First-principles data

| Compound | Space group | Theory | Ratio of absorption cross-section to particle volume for a small sphere suspended in water at wavelengths of 400 to 700 nm [μm²/μm³] | Ratio of absorption cross-section to particle volume for a small sphere suspended in water at wavelengths of 700 to 1350 nm [μm²/μm³] |
|---|---|---|---|---|
| Ca4Pd2AgAu | R-3m | r2SCAN | 37 | 5.2 |
| CaPtGa | Pnma | r2SCAN | 22 | 7.2 |